Simulation summary

* NaP15 (P-1), interstitial H, in the growth that favours it most: r2SCAN+rVV10 with HSE06 band edges defect formation energy at mid-gap 0.94 eV
* Y2Mo4O15 (P21/c), (100) surface, ending in half a plane of O over O and MoO: DFT-r2SCAN surface energy per unit area 0.41 J/m2
* P-phase copper(I) tetrathiomolybdate, F_S defect: r2SCAN+rVV10 with HSE06 band edges donor level (0/+1) above E_v 0.98 eV, donor level (0/+1) below E_c 0.85 eV
* Ta3AlC2 (P63/mmc), (0001) surface, ending in Al over Ta and, on the other side, ending in Ta over C: DFT-r2SCAN mean surface energy γ 2.62 J/m2, half the trace of the mean surface stress tensor (tensile positive) 1.3 N/m
* Sm(SeO3)Cl (Pnma), F on O's site, site 4c at 0.25 0.25 0.81: r2SCAN with HSE06 band edges (remark: further charges may be stable) 300 K emission peak width (FWHM) for capture of a CBM electron by the +1 charge state 0.86 eV
* monoclinic BaY4Si5O17 (P2_1/m), Al_Si defect, site multiplicity 2, Wyckoff letter e, coordinates 0.06 0.25 0.78: r2SCAN with HSE06 band edges (remark: further charges may be stable) acceptor level (-1/0) above E_v 1.39 eV, acceptor level (-1/0) below E_c 5.26 eV
* orthorhombic W3O7(PO4) (P2_12_12_1), (0 0 1) slab, O termination above P, O, O, O, W, O, O, WO, O, O, O, W, O, O, W, O, O, O, WO, O, O, W, O, O, O, P, O, O, P, O, O, O, W, O, O, WO, O, O and WO: DFT-r2SCAN directionally averaged tensile surface stress 1.8 N/m
* monoclinic Ca6Sb2AsP (P2_1/c), C_As defect, at the defect's most favorable μ limit: r2SCAN+rVV10 with HSE06 band edges defect formation energy at mid-gap 2.56 eV